cubic-derived (Fm-3m) HfO2 (111) film with 5 layers of metal ions and vacuum on both sides, after adsorption of 2 H2O per 44 Å² on each of the two surfaces by r2SCAN+rVV10 (remark: not checked against measurements; the film left that phase as it relaxed, and what it became depends on the search) => excess normal force per unit width per face along the 7.13 Å cell edge (positive in tension) -3.24 N/m, excess stress per surface transverse to the 7.13 Å cell edge (positive values tensile) -0.12 N/m, absolute excess shear stress per surface along the 7.13 Å lattice vector 0.35 N/m
reaction Ru(dmpd)2* → Ru(CH3C(CH)CHC(CH2)CH3)(dmpd)* + H* on Ru(0001) precovered with 10.1 H per nm², 1.59 nm² cell, dmpd: 2,4-dimethylpentadienyl by rev-vdW-DF2 (remark: the search may have missed a lower arrangement of the layer) => r(C···H) of the scissile bond in the transition structure 1.54 angstrom, abs(ν_imag) at the TS, rigid slab 748 1/cm, net Bader charge of the adsorbate at the transition state -0.12 e, zero-point energy correction to the forward activation energy -0.14 eV
AuAl2 (Fm-3m), Fe on Au's site, rich limits set by the pure elements or spontaneous vacancies, ignoring other compounds by PBEsol on r2SCAN geometries (remark: not checked against measurements) => heat of solution of bulk iron at the Au-rich limit 1.33 eV, heat of solution of bulk iron at the Al-rich limit -0.02 eV
aqueous-phase reaction of F⁻ with SiF3-SiH2SiH3 (Si cluster model) that breaks the Si-Si bond, extra explicit waters: 3, etchant: 1 M, mechanism: associative by DLPNO-CCSD(T)/CBS//B3LYP-D4 plus ωB97M-V/SMD solvation (remark: this method missed its lab check) => overall free-energy barrier ΔG‡ (25 °C, largest climb from the reactants or any earlier minimum) 75.9 kJ mol⁻¹, base-10 logarithm of the per-bond Eyring rate in s⁻¹ at 25 °C and an etchant concentration of 1 mol L⁻¹ -0.5
h-BN (P63/mmc), C on N's site next to interstitial H, at the measured lattice, charge 0 by r2SCAN (remark: such values missed their lab check) => mean initial-state N 1s binding energy shift of 6 atoms at 2.7 Å from the defect centre, relative to the pristine crystal -0.10 eV, mean initial-state N 1s binding energy shift of 3 atoms at 3.0 Å from the defect centre, relative to the pristine crystal 0.09 eV
a single Cr adatom on Si(100)-(2×1), with one H on each dimer atom by r2SCAN+rVV10 (remark: this method missed its lab check on metal adatoms; one such structure, met by chance) => adsorption energy of the atom from vacuum, after it has incorporated into or reconstructed the surface -1.607 eV
the gas-phase ligand exchange SnCl2 + SiF4 → SnClF + SiClF3 by ωB97X-D3(BJ) => d(Sn–F) of the new bond in the first product 1.94 angstrom, Mayer bond order of the first product's new tin–fluorine bond 0.84, partial atomic charge (Hirshfeld) on Sn in product 1 0.57 e, length of the newly formed Si–Cl bond in the second product 2.00 angstrom, second-product Mayer bond order for the newly created Si–Cl bond 1.28, partial atomic charge of silicon in the second product (Hirshfeld method) 0.59 e
orthorhombic Hf0.5Zr0.5O2(100) on amorphous SiO2, O atom (bonded to 1 Al at 1.74 Å and 1 Zr at 1.89 Å with an angle of 127°; bonded to the added Al; 0.5 Å into the orthorhombic Hf0.5Zr0.5O2 from the interface) at an O vacancy with 2 Al in place of Hf and Zr beside it (charge 0; 1.1 Å into the orthorhombic Hf0.5Zr0.5O2 from the interface) in a stack by HSE06 ΔSCF (remark: atoms' shifts narrowly missed their lab check; one small model of the interface; the alloy is an ordered stand-in) => O 1s XPS shift relative to the mean line of pristine orthorhombic Hf0.5Zr0.5O2 -0.87 eV
alpha-quartz germania, F_i diffusion, path: the lowest for long-range travel along one line, charge +1 by r2SCAN (remark: a rival form or path lies close; not checked against measurements) => pressure derivative of the migration barrier, dE_m/dP 3.5 Å3, ∂E_m/∂ε_biax in the (001) plane, tensile strain positive 3 meV/%, min. dE_m/dε over orientations (uniaxial stress ∥ [100], tensile ε > 0) -13 meV/%, maximum strain derivative of the migration barrier over orientations, uniaxial stress along [100] (tensile strain positive) 28 meV/%
adsorbed Hf monomer on ML 1T-HfS2 by r2SCAN+rVV10 (remark: this method missed its lab check on metal adatoms; may depend on the cell and k-mesh) => E_b of the adatom relative to the free atom (negative = bound) -4.856 eV
adsorbed Al(CH3)2Cl on the Al-terminated RuAl(100) slab with a preadsorbed acac coverage of 2.5 nm⁻², 1.61 nm² cell, acac: acetylacetonate by optB88-vdW//rev-vdW-DF2 (remark: the same calculation in rev-vdW-DF2 missed its lab check on clean surfaces; the clean surface's cell may differ in width; it binds differently on the clean surface) => change in adsorption energy relative to the clean surface (positive = weaker binding) -0.26 eV
near-interface V_Ga for Si3N4 on polar-face Al0.25Ga0.75N, 3.9-Å depth in Al0.25Ga0.75N relative to interface 2, (000-1) (N-polar) Al0.25Ga0.75N face adjoining Si3N4, bonded to 4 N atoms by TASK (remark: one site in one model; the defect moves or rebonds away from this site; the same calculation in HSE06 missed its lab check) => effective electron correlation energy, U_eff, of the defect in charge state +3 0.73 eV, effective electron correlation energy, U_eff, of the defect in charge state +2 -0.92 eV, effective electron correlation energy, U_eff, of the defect in charge state +1 0.79 eV
gas-phase formation of Ge(OCH3)4 and HCl from GeCl(OCH3)3 and CH3OH by protonolysis by PW6B95-D3(BJ)//ωB97X-D3(BJ) => heat of reaction ΔH at 298 K 35.3 kJ mol⁻¹
hydroxylated β-Ga2O3(010), with 5.8 terminal OH and 5.8 bridging OH per nm², reaction O-H* + O-Ga(OH)2* → (O)2Ga(OH)* + H2O (condensation; following O-H* + GaMe3 → O-GaMe2* + CH4 and then O-GaMe2* + H2O → O-GaMe(OH)* + CH4 and then O-GaMe(OH)* + H2O → O-Ga(OH)2* + CH4; the grafted Ga is bonded to one O and one OH of the surface), 1.37 nm² cell by rev-vdW-DF2//r2SCAN+rVV10 (remark: not checked against measurements; a higher saddle may lie on the way; may be largely strain; the path ends above the lowest product, and the step's own rise may be far lower) => overall energy barrier including desorption (largest rise from any state to a later one) 1.59 eV
parallel-stacked bilayer GaSe in the AbbA BccB configuration, biaxial strain of +4%, stacking sequence read from the bottom up, capital letters denote anions by optB86b-vdW (remark: not checked against measurements) => valence band maximum with respect to the top-surface vacuum level -5.539 eV, E_C − E_vac,top -4.870 eV
trigonal Nb2N (diniobium nitride) (P-31m), solute Hf atoms, chemical potentials bounded by the elemental phases or spontaneous vacancy formation, competing compounds not considered by optB86b-vdW on r2SCAN geometries (remark: the same calculation in r2SCAN missed its lab check) => Nb-rich equilibrium activation enthalpy of diffusion via V_Nb, with its most stable site as the zero of energy 6.18 eV, equilibrium activation energy Q for diffusion via Nb vacancies in the N-rich limit, measured from its lowest-energy site 4.61 eV